First-principles data

compound  symmetry  case  method  remark  result
BiSb₃Te₆  R3m, No. 160  uniaxial [11̄00] strain of +2.4%  PET-MAD-S 1.6+D3(BJ) (machine-learned potential)  -  strain energy per atom 2.291 meV atom⁻¹; axial stress under uniaxial loading (tensile positive) 0.932 GPa
Li₄TaBiNb₂O₁₂  R3, No. 146  uniaxial [0001] strain of -3%  PBE0@PBE  -  calculated band-gap energy 4.50 eV
Na₂KS₃  Amm2, No. 38  uniaxial [100] strain of +0.75%  vdW-DF-cx  -  direction-averaged hole mass m_h (harmonic mean) 1.406 m_0
Mg₃Zn₂Se₅  Immm, No. 71  -  MACE-MPA-0 (machine-learned potential)  without LO-TO splitting  highest optical phonon frequency at Γ 262 1/cm